With r²SCAN, we obtain for Al2Pd9Y [P4/mmm] an average volume per atom of 15.4 A^3/atom.

Calculations on Cr3MgY4O12 [P-1] with r²SCAN+U yield a stiffness coefficient c44 of 124 GPa, a stiffness coefficient c55 of 95.5 GPa, a stiffness coefficient c66 of 109 GPa, a stiffness coefficient c14 of 1.3 GPa, a stiffness coefficient c15 of 4.9 GPa and a stiffness coefficient c16 of 4.3 GPa.

With r²SCAN, we obtain for YCsP4O12 [P21/c] a stiffness coefficient c44 of 55.0 GPa, a stiffness coefficient c55 of 36.1 GPa, a stiffness coefficient c66 of 42.8 GPa, a stiffness coefficient c15 of -8.8 GPa, a stiffness coefficient c25 of -15.5 GPa and a stiffness coefficient c35 of -7.0 GPa.

Calculations on ZnNiMg4 [I4/mcm] with r²SCAN (remark: metallic, and in good metals electrons carry most of the heat) yield a Pugh's ductility index (B/G) of 2.62, a longitudinal sound velocity of 5.03 km s⁻¹, a transverse sound velocity of 2.53 km s⁻¹, an average sound velocity of 2.84 km s⁻¹, a T_Debye of 320 K and a κ_ph,min of 0.81 W/(m·K).

Calculations on ZrSe2S [P21/m] with r²SCAN+rVV10 yield a Zr 4d orbital occupancy per atom of 2.7, a Se 4p orbital occupancy per atom of 4.2, a band center ε_4p − E_VBM of occupied Se states of -2.71 eV, a S 3p orbital occupancy per atom of 4.7 and a band center ε_3p − E_VBM of occupied S states of -2.63 eV.

With r²SCAN, we obtain for Sr2ZnRhO6 [R-3] a main component V_zz of the EFG tensor at Sr of 2.41 ×10²¹ V/m², an asymmetry parameter η of the Sr EFG tensor of 0.08, a Sr quadrupolar coupling constant C_Q (absolute value) of 17.8 MHz, a highest-frequency Sr NQR line of 2.96 MHz, a main component V_zz of the EFG tensor at Zn of 0.50 ×10²¹ V/m² and an asymmetry parameter η of the Zn EFG tensor of 0.30.

With r²SCAN, we obtain for Cr2VC [Cmcm] (remark: metallic, and in good metals electrons carry most of the heat) a Pugh's ductility index (B/G) of 1.91, a longitudinal sound velocity of 8.53 km s⁻¹, a transverse sound velocity of 4.74 km s⁻¹, an average sound velocity of 5.27 km s⁻¹, a T_Debye of 732 K and a κ_ph,min of 2.2 W/(m·K).

With r²SCAN, we obtain for NpHgPb2O8 [Cmmm] an average volume per atom of 14.6 A^3/atom.

Calculations on C4H8N12O6 [P21/c] with r²SCAN+rVV10 yield an E(VB) − E(VB−1) of 0.07 eV.

With r²SCAN+rVV10, we obtain for Hg4TeSeS2 [I-42m] a main component V_zz of the EFG tensor at Te of 4.61 ×10²¹ V/m², an asymmetry parameter η of the Te EFG tensor of 0.00, a main component V_zz of the EFG tensor at Se of 7.49 ×10²¹ V/m², an asymmetry parameter η of the Se EFG tensor of 0.00, a main component V_zz of the EFG tensor at S of -2.52 ×10²¹ V/m² and an asymmetry parameter η of the S EFG tensor of 0.00.

Calculations on Sr2Pb2HoCu3O8 [P21/c] with r²SCAN yield an enthalpy of formation of -1.94 eV atom⁻¹.

Calculations on MnAgCs2S4 [Fddd] with HSE yield a calculated smallest valence-to-conduction band separation at the same k-point of 1.06 eV.